Calculated properties

Task: estimate the PET-MAD-S 1.6 (machine-learned potential) result for Cu2ZnGeTeSe3 in Cm.
Answer: G_H 26.09 GPa, isotropic Young's modulus in the Voigt–Reuss–Hill (VRH) scheme 68.35 GPa, highest Γ-point phonon frequency of the simulation cell 241.9 cm-1, ΔE_mix vs. I-42m Cu2ZnGeTe4 and I-42m Cu2ZnGeSe4 9.802 meV/atom, isotropic Poisson ratio (VRH) 0.310 and longitudinal wave speed c_L in a polycrystal 4.092 km/s

Q: What does EAM (force field) give for TiTa5W6 in Immm, orthorhombic?
A: The G_H is 102.5 GPa, the isotropic Young's modulus in the Voigt–Reuss–Hill (VRH) scheme is 268.2 GPa, the isotropic Poisson ratio (VRH) is 0.309, the longitudinal wave speed c_L in a polycrystal is 4.669 km/s, the transverse acoustic velocity v_T in polycrystalline form is 2.456 km/s and the θ_D from elastic constants is 319.6 K.

Q: What does DFT-PBEsol give for Cd4ZnSTe4 in R3m?
A: The G_H is 15.90 GPa, the isotropic Young's modulus in the Voigt–Reuss–Hill (VRH) scheme is 42.70 GPa, the C11 is 69.64 GPa, the C12 is 33.33 GPa and the C13 is 30.80 GPa.

Task: estimate the vdW-DF-C09 result for KInCl3 in R-3, rhombohedral.
Answer: G_H 3.65 GPa, isotropic Young's modulus in the Voigt–Reuss–Hill (VRH) scheme 10.34 GPa, C11 40.02 GPa and C12 24.56 GPa

Q: What does DFT-PBEsol give for FeCuO3 in R-3, rhombohedral (remark: not the ground state)?
A: The G_H is 39.92 GPa, the isotropic Young's modulus in the Voigt–Reuss–Hill (VRH) scheme is 111.9 GPa, the C11 is 321.5 GPa, the C12 is 164.5 GPa, the C13 is 134.7 GPa and the C33 is 232.3 GPa.

Q: What does DFT-HSE06 give for BeZn3SeTe3 in Cm?
A: The G_H is 27.95 GPa, the isotropic Young's modulus in the Voigt–Reuss–Hill (VRH) scheme is 71.31 GPa, the isotropic Poisson ratio (VRH) is 0.276, the longitudinal wave speed c_L in a polycrystal is 4.101 km/s, the transverse acoustic velocity v_T in polycrystalline form is 2.282 km/s and the θ_D from elastic constants is 256.1 K.

Task: estimate the PET-MAD-S 1.6 (machine-learned potential) result for TiNb5 in Cmmm.
Answer: G_H 15.58 GPa, isotropic Young's modulus in the Voigt–Reuss–Hill (VRH) scheme 44.77 GPa, isotropic Poisson ratio (VRH) 0.436, longitudinal wave speed c_L in a polycrystal 4.191 km/s, transverse acoustic velocity v_T in polycrystalline form 1.408 km/s and θ_D from elastic constants 181.8 K

Q: What does MACE-MPA-0 (machine-learned potential) give for Co2PtNi9 in P-3m1, trigonal?
A: The G_H is 100.5 GPa, the isotropic Young's modulus in the Voigt–Reuss–Hill (VRH) scheme is 261.5 GPa, the highest Γ-point phonon frequency of the simulation cell is 276.3 cm-1, the ΔE_mix vs. Pm-3m PtNi3 and Pm-3m CoNi3 is 6.253 meV/atom, the isotropic Poisson ratio (VRH) is 0.302 and the longitudinal wave speed c_L in a polycrystal is 5.890 km/s.

Task: estimate the PET-OMat-S (machine-learned potential) result for WPt4Cu3 in I4/mmm, tetragonal.
Answer: G_H 75.10 GPa, isotropic Young's modulus in the Voigt–Reuss–Hill (VRH) scheme 200.5 GPa, C11 276.9 GPa, C12 178.1 GPa, C13 163.0 GPa and C33 263.4 GPa

Task: estimate the SevenNet-0 (machine-learned potential) result for In4GaP5 in I-4m2, tetragonal.
Answer: G_H 28.90 GPa, isotropic Young's modulus in the Voigt–Reuss–Hill (VRH) scheme 74.43 GPa, C11 99.44 GPa, C12 34.49 GPa, C13 42.01 GPa and C33 90.25 GPa

Q: What does DFT-PBEsol give for Li3AgF4 in Pm-3m?
A: The G_H is 20.70 GPa, the isotropic Young's modulus in the Voigt–Reuss–Hill (VRH) scheme is 56.40 GPa, the highest Γ-point phonon frequency of the simulation cell is 435.3 cm-1, the isotropic Poisson ratio (VRH) is 0.362, the longitudinal wave speed c_L in a polycrystal is 5.051 km/s and the transverse acoustic velocity v_T in polycrystalline form is 2.347 km/s.

Task: estimate the HISS result for Ca2AuO2Cl in R-3m, rhombohedral.
Answer: G_H 25.56 GPa, isotropic Young's modulus in the Voigt–Reuss–Hill (VRH) scheme 67.94 GPa, C11 106.7 GPa, C12 53.31 GPa, C13 38.73 GPa and C33 121.5 GPa